First-principles data

According to transition-state theory on optB88-vdW//r2SCAN+rVV10, H2O adsorbed on a full inhibitor layer of methanesulfonic acid (bound by MeSO3H + OH* → CH3SO3* + H2O; 3.4 per nm²) on a-SiO2 with a surface OH coverage of 4.1 per nm² (supercell area of 1.45 nm²) (remark: r2SCAN+rVV10 missed its lab check on layers' densities and losses; one patch of a glass that a learned potential made; the slab has a lower form) has a k_B T² d ln k_des/dT for molecular desorption at 250 °C of 0.52 eV, a log10 of the rate constant for non-dissociative desorption in s⁻¹ at 150 °C of 9.1, a log10 of the rate constant for non-dissociative desorption in s⁻¹ at 250 °C of 10.3, a log10 of the rate constant for non-dissociative desorption in s⁻¹ at 350 °C of 11.1 and a log10 of the rate constant for non-dissociative desorption in s⁻¹ at 450 °C of 11.6.